First-principles data

Q: What does GFN1-xTB (tight binding) give for C2Si (P3m1)?
A: The incompressibility is 254 GPa.

Q: What does MACE-MPA-0 (machine-learned potential) give for InGa7P5As3 (Cm)?
A: The incompressibility is 75 GPa.

Task: estimate the r2SCAN meta-GGA result for rock-salt HfN (Fm-3m).
Answer: incompressibility 291 GPa
In the lab, HfN (Fm-3m) shows a bulk modulus of 260 GPa.

Task: estimate the GGA-PBE result for TaHfC2 (P4/mmm).
Answer: incompressibility 283 GPa